{"compound": "Cs2ZrAs2", "space_group": "Ibam", "method": "r2SCAN+rVV10", "E(VB) − E(VB−1) [eV]": 0.61}
{"compound": "BaS3", "space_group": "P21212", "method": "r2SCAN+rVV10", "E(VB) − E(VB−1) [eV]": 0.00}